Calculated properties

HfNbS4 in #10, 2D form, layer number N = 1 | rev-vdW-DF2 (remark: doubtful) | density of states within about 0.2 eV of the Fermi level: 0.424 states/eV per atom
CoPd in #187, (11-20) surface plane, 6.6 Å thin film | DFT-PBEsol | density of states within about 0.2 eV of the Fermi level: 1.315 states/eV per atom | spin polarisation near the Fermi level: -73.17 % | largest spin moment on one atom: 1.990 μB
TiSi in Cmmm, (100) surface, 3.7 Å film | DFT-PBE (remark: doubtful) | density of states within about 0.2 eV of the Fermi level: 1.070 states/eV per atom
Al in Fm-3m, (111) surface, 18.7 Å film | DFT (LDA) | density of states within about 0.2 eV of the Fermi level: 0.402 states/eV per atom
TiFeB2 in Pmn21, (110) surface, 8.0 Å film | DFT-PBE (remark: not the ground state) | density of states within about 0.2 eV of the Fermi level: 0.695 states/eV per atom | spin polarisation near the Fermi level: -11.73 % | largest spin moment on one atom: 1.359 μB
MnZnTe2 in P-3m1, (10-10) surface, 10.7 Å film | DFT (LDA) | density of states within about 0.2 eV of the Fermi level: 0.440 states/eV per atom | spin polarisation near the Fermi level: -4.62 % | largest spin moment on one atom: 4.347 μB
KTiPBr in #160 | DFT-PBEsol | density of states within about 0.2 eV of the Fermi level: 0.502 states/eV per atom | mean Fermi velocity: 0.967 10⁵ m/s | spin polarisation near the Fermi level: 90.88 % | largest spin moment on one atom: 0.670 μB
HfSTe in #156, 2D form, 4-layer-thick film | DFT (LDA) | density of states within about 0.2 eV of the Fermi level: 0.242 states/eV per atom